Calculated properties

Calculations on an O vacancy near the interface of amorphous HfO2 on amorphous InGaZn4O7 (0.2 Å into the amorphous HfO2 from interface 1) with HSE (remark: one site in one model; one charge is only metastable; the defect moves or rebonds away from this site; a lower structure may be missing; this method missed its lab check) yield a (+2/0) charge transition level above the a-InGaZn$_4$O$_7$ VBM of 4.56 eV.